DFT results

ωB97M-V//ωB97X-D3(BJ) gives the gas-phase dissociative electron attachment e⁻ + Mo(iPrCp)H2 → MoH2 + iPrCp⁻ (remark: not checked against measurements) a thermodynamic energy threshold E_thr at 0 K of 1.80 eV. PBEsol ΔSCF on r2SCAN+rVV10 geometries predicts that an N atom (in C11H24HfN3, which has no bond to the surface; bonded to 2 C and Hf; one of 2 alike) of reacted HfCp(NMe2)3 (turned into C11H24HfN3 (with H from the slab, with no bond to the surface)) on Ru(0001) with 1 ML of H in fcc sites (coverage 0.99 per nm²) (remark: not checked against measurements; other products may be lower; the hole is probably overscreened in this small cell; a charge-transfer final state, so the main line may lie higher) has an E_B(N 1s) + Φ(adsorbate-free surface) − E_B(N 1s, N bonded to 2 C and Hf in gas-phase HfCp(NMe2)3) of 1.13 eV.